Computed values

According to r²SCAN, Fr2Tl2IBr3 (Pm) has a formation energy of -1.48 eV per atom.
According to MACE-MPA-0 (machine-learned potential), Au2GeSb (R3m, rhombohedral) has a formation energy of 0.02 eV per atom.